Computed values

Within PET-MAD, by classical dynamics, Ba₃Ni₂F₁₄ (C2/m, no. 12) (element: F, temperature: 800, vacancies: 0) (remark: an upper limit) is found to have a log₁₀ Dtr of F in the defect-free crystal at 800 K (uMLIP-MD, value or upper bound) of -8.04 cm²/s and a log ionic conductivity log₁₀ σ_F at 800 K, or its upper bound, from universal-potential MD simulations of the ideal crystal of -2.99 S/cm.

BaSrCdF₆ (P3m1, no. 156) (element: F, temperature: 800, vacancies: 0) was studied in PET-MAD, by classical dynamics, where its log₁₀ Dtr of F in the defect-free crystal at 800 K (uMLIP-MD, value or upper bound) equals -5.69 cm²/s, its log ionic conductivity log₁₀ σ_F at 800 K, or its upper bound, from universal-potential MD simulations of the ideal crystal equals -0.39 S/cm and its universal-potential MD activation energy Q for fluorine diffusion in the ideal crystal equals 0.48 eV.

NiScF₇ (P2₁, no. 4) (element: F, temperature: 800, vacancies: 0) was studied in PET-MAD, by classical dynamics (remark: an upper limit), where its log₁₀ Dtr of F in the defect-free crystal at 800 K (uMLIP-MD, value or upper bound) equals -6.92 cm²/s and its log ionic conductivity log₁₀ σ_F at 800 K, or its upper bound, from universal-potential MD simulations of the ideal crystal equals -1.74 S/cm.

K3LaF6 (P21/c) (element: F, temperature: 800, vacancies: 0) was studied in PET-MAD, by classical dynamics (remark: an upper limit, from simulated cells that differ widely), where its log₁₀ Dtr of F in the defect-free crystal at 800 K (uMLIP-MD, value or upper bound) equals -5.83 cm²/s and its log ionic conductivity log₁₀ σ_F at 800 K, or its upper bound, from universal-potential MD simulations of the ideal crystal equals -1.14 S/cm.

Cs₂KBiF₆ (R3̄, no. 148) (element: F, temperature: 800, vacancies: 0) was studied in PET-MAD, by classical dynamics (remark: an upper limit), where its log₁₀ Dtr of F in the defect-free crystal at 800 K (uMLIP-MD, value or upper bound) equals -8.35 cm²/s and its log ionic conductivity log₁₀ σ_F at 800 K, or its upper bound, from universal-potential MD simulations of the ideal crystal equals -3.58 S/cm.

RbPbBiF₆ (P6̄, no. 174) (element: F, temperature: 800, vacancies: 0) was studied in PET-MAD, by classical dynamics (remark: from simulated cells that differ widely), where its log₁₀ Dtr of F in the defect-free crystal at 800 K (uMLIP-MD, value or upper bound) equals -5.23 cm²/s and its log ionic conductivity log₁₀ σ_F at 800 K, or its upper bound, from universal-potential MD simulations of the ideal crystal equals -0.19 S/cm.

Within PET-MAD, by classical dynamics, NaInF₄ (I4₁/amd, no. 141) (element: F, temperature: 800, vacancies: 0) (remark: an upper limit, from simulated cells that differ widely) is found to have a log₁₀ Dtr of F in the defect-free crystal at 800 K (uMLIP-MD, value or upper bound) of -5.81 cm²/s and a log ionic conductivity log₁₀ σ_F at 800 K, or its upper bound, from universal-potential MD simulations of the ideal crystal of -0.76 S/cm.

LaNiF₇ (P2₁, no. 4) (element: F, temperature: 800, vacancies: 0) was studied in PET-MAD, by classical dynamics (remark: an upper limit), where its log₁₀ Dtr of F in the defect-free crystal at 800 K (uMLIP-MD, value or upper bound) equals -7.35 cm²/s and its log ionic conductivity log₁₀ σ_F at 800 K, or its upper bound, from universal-potential MD simulations of the ideal crystal equals -2.24 S/cm.

Within PET-MAD, by classical dynamics, YZrF₇ (P2₁, no. 4) (element: F, temperature: 800, vacancies: 0) (remark: an upper limit) is found to have a log₁₀ Dtr of F in the defect-free crystal at 800 K (uMLIP-MD, value or upper bound) of -8.09 cm²/s and a log ionic conductivity log₁₀ σ_F at 800 K, or its upper bound, from universal-potential MD simulations of the ideal crystal of -3.02 S/cm.

BaPaF₇ (P2₁/m, no. 11) (element: F, temperature: 800, vacancies: 0) was studied in PET-MAD, by classical dynamics, where its log₁₀ Dtr of F in the defect-free crystal at 800 K (uMLIP-MD, value or upper bound) equals -5.19 cm²/s, its log ionic conductivity log₁₀ σ_F at 800 K, or its upper bound, from universal-potential MD simulations of the ideal crystal equals -0.44 S/cm and its universal-potential MD activation energy Q for fluorine diffusion in the ideal crystal equals 0.17 eV.

BiZrF7 (P21) (element: F, temperature: 800, vacancies: 0) was studied in PET-MAD, by classical dynamics (remark: an upper limit), where its log₁₀ Dtr of F in the defect-free crystal at 800 K (uMLIP-MD, value or upper bound) equals -7.38 cm²/s and its log ionic conductivity log₁₀ σ_F at 800 K, or its upper bound, from universal-potential MD simulations of the ideal crystal equals -2.52 S/cm.

Within PET-MAD, by classical dynamics, cubic perovskite RbHgF₃ (Pm3̄m, no. 221) (element: F, temperature: 800, vacancies: 0) (remark: an upper limit) is found to have a log₁₀ Dtr of F in the defect-free crystal at 800 K (uMLIP-MD, value or upper bound) of -8.17 cm²/s and a log ionic conductivity log₁₀ σ_F at 800 K, or its upper bound, from universal-potential MD simulations of the ideal crystal of -3.87 S/cm.